[hybrid DFT (HSE06)] Ca₂CuF₂O₂ [#139]: calculated band gap = 2.52 eV
[DFT (r2SCAN)] Al₅KS₈ [#12]: calculated band gap = 2.76 eV
[hybrid DFT (HSE06)] Cu₂Fe₂Ge₄O₁₃ [#11]: calculated band gap = 3.74 eV
[hybrid DFT (HSE06)] BaCuF₇Fe [#5]: calculated band gap = 4.25 eV
[r²SCAN+rVV10] C₁₄H₁₅ClN₂OPd [#2]: calculated band gap = 2.69 eV
[hybrid DFT (HSE06)] K₂La₂PaS₆ [#12]: calculated band gap = 2.02 eV
[hybrid DFT (HSE06)] O₇RuSm₃ [#38] (remark: 4f levels left out): calculated band gap = 2.53 eV
[hybrid DFT (HSE06)] Ba₂MgSe₃ [#62]: calculated band gap = 2.85 eV